4H-carborundum, vanadium-for-Si substitution neighboring a Si vacancy, 4H polytype, charge -2, spin 1/2, on the hexagonal site of Si and the quasi-cubic site of Si, about C1 symmetry, nucleus: V with 4 C at 1.77 to 2.08 Å, part of the defect, 4.38 Å from the atom with the most spin
functional: DD-PBE0 on HSE06 geometries
remark: not checked against measurements; the ground state is unsure
quadrupole coupling eQVzz/h of ⁵¹V: 8.66 MHz